Calculated properties

formula	symmetry	case	method	remark	result
unmodified aluminum (111)	-	ordered monolayer of the thiol C11H24OS (R-SH → RS* + ½ H2, R = 11-hydroxyundecyl)	BEEF-vdW on rev-vdW-DF2 geometries	this kind of calculation missed its lab check	most stable coverage by energy per molecule (among 3.63, 4.15 and 4.84) 3.63 molecules/nm²
2H-tungsten diselenide	P63/mmc, hexagonal	Re_W–H_i complex, 2H polytype, at the measured lattice, charge +1, C2v symmetry, local vibrational mode: the 3rd highest of 3	RPBE	-	harmonic frequency calculated in the 72-atom host supercell with one k-point 790 cm⁻¹
freestanding (-111)-oriented monoclinic ZrO2 (P21/c) thin film with a thickness of 6 cation layers	-	2 Zr of the outermost cation layer replaced by Sc, with 1 O vacancy, per 44 Å² cell, no adsorbates	LDA on r²SCAN+rVV10 geometries	the same calculation in r2SCAN+rVV10 missed its lab check	E_seg, energy with the dopants at the segregated site minus that with them at the film center -0.649 eV per Sc
Co diffusion along the coincidence interface of Rh(111) with β-Si3N4(0001)	-	matched at 25:3 surface cells, rotated by 30°, Si3N4 strained by 2% and 2%	PBEsol	the same calculation in r2SCAN missed its lab check; an idealized interface	diffusion barrier of the Co_RhV_Rh pair along [-101] 2.10 eV; diffusion barrier of the Co_RhV_Rh pair along [1-21] 2.10 eV; energy barrier for Co interstitial or interstitialcy migration along [-101] 1.75 eV; energy barrier for Co interstitial or interstitialcy migration along [1-21] 1.75 eV
amorphous In-Ga-Zn oxide (In:Ga:Zn = 1:4:1)	-	O atom (bonded to 3 Ga; 2.32 Å from the defect) at interstitial H (charge -1; as H on metal; nearest metals Ga at 1.6 Å, Ga at 1.8 Å, Zn at 2.8 Å, Ga at 3.1 Å and In at 3.2 Å)	LAK on r²SCAN geometries	such values missed their lab check; a learned potential made the glass; usually not the lowest form at this charge	¹⁷O C_Q 5.74 MHz
the reaction Hf(N(CH3)2)3(Cp)* → Hf(N(CH3)2)3* + (Cp)* on Hf/N-terminated HfN(100)	-	-	optB88-vdW//rev-vdW-DF2	the same calculation in rev-vdW-DF2 missed its lab check; a much lower path may exist; only an estimate, as no saddle converged	transition-state energy relative to the adsorbed reactant 1.28 eV; transition-state level on the energy profile, with the gas-phase reactant as zero -1.37 eV
Zr2Al2O7 in non-crystalline form	-	one Ar atom, at rest in the lowest-energy site of one cell, centered 1.58 Å from the nearest atom of the pristine glass, shortest contact Ar–O 2.54 Å	r²SCAN+rVV10	a learned potential made the glass; bonds of the glass change	Bader charge on Ar -0.03 e; greatest distance moved by any atom of the glass 1.34 Å; glass strain energy 1.34 eV; strain energy remaining after removal of the gas 0.91 eV
α-quartz silicon dioxide	P3221, trigonal	Al_Si–S_O complex, most stable geometry for each charge state	HSE06	the supercell may bias an open shell's anisotropy; not checked against measurements	CTL (0/-1) referenced to the valence band edge, cell volume changed hydrostatically by -1.5% 2.977 eV; CTL (0/-1) referenced to the valence band edge, cell volume changed hydrostatically by +1.5% 2.927 eV; (0/-1) charge transition level above the VBM at -2% biaxial strain in the (001) plane 3.021 eV; (0/-1) charge transition level above the VBM at +2% biaxial strain in the (001) plane 2.865 eV; Fermi level above E_V at which the stable charge state changes between 0 and -1, for the lowest-energy defect orientation at -1% strain under uniaxial stress along [100] 2.975 eV; Fermi level above E_V at which the stable charge state changes between 0 and -1, for the lowest-energy defect orientation at +1% strain under uniaxial stress along [100] 2.927 eV